Simulation summary

[r2SCAN+rVV10] methylated a-SiO2 (SiOCH model) with 2.8 Si-CH3 and 1.4 OH per nm², reaction [CHO2]* + Ru(EtCp)2 → EtCp* + [CHO2]Ru(EtCp) (Ru(EtCp)2 = bis(ethylcyclopentadienyl)ruthenium) at a full inhibitor layer of HCOOH (bound by HCOOH + OH* → CHO2* + H2O; 1.4 per nm²), lateral cell area: 1.45 nm² (remark: not checked against measurements; one patch of a glass that a learned potential made; the slab may have a lower form): energy of the adsorbed products relative to the separated reactants = 1.68 eV, energy of the separated products relative to the separated reactants = 2.72 eV